First-principles data

Formula & Symmetry & Case & Functional & Remark & Result \\
\hline
Pt1 S2 Se2 V1 & - & nanosheet, on the lattice of SnPtS2Se2 & DFT (PBEsol) & doubtful & density of states within about 0.2 eV of the Fermi level 0.402 states/eV per atom; spin polarisation near the Fermi level 86.09 % \\
Al3 Au1 & I4/mmm, #139 & - & DFT (PBEsol) & - & density of states within about 0.2 eV of the Fermi level 0.348 states/eV per atom; mean Fermi velocity 12.24 10⁵ m/s \\
FeMn2CSn & P4/mmm & - & DFT (PBE) & - & density of states within about 0.2 eV of the Fermi level 0.909 states/eV per atom; spin polarisation near the Fermi level -8.17 %; largest spin moment on one atom 1.377 μB \\
WGeSi & Cm & +2% uniaxial strain along [010] & DFT-LDA & - & density of states within about 0.2 eV of the Fermi level 0.161 states/eV per atom \\
Co1 Mn1 Pb1 & F$\bar{4}$3m, #216 & - & DFT (PBEsol) & - & density of states within about 0.2 eV of the Fermi level 0.973 states/eV per atom; mean Fermi velocity 2.731 10⁵ m/s; spin polarisation near the Fermi level -49.09 %; largest spin moment on one atom 3.393 μB \\
B2 MgAg & Pm$\bar{3}$m, #221 & at 16 GPa & PBE+D3 & - & density of states within about 0.2 eV of the Fermi level 0.248 states/eV per atom; mean Fermi velocity 14.04 10⁵ m/s \\
Ca1 Cu5 & P6/mmm, #191 & +1.5% biaxial strain in the (0001) plane & LAK & - & density of states within about 0.2 eV of the Fermi level 0.395 states/eV per atom \\
S2 Se2 Ta1 W1 & P3m1, #156 & - & rev-vdW-DF2 & - & density of states within about 0.2 eV of the Fermi level 0.436 states/eV per atom \\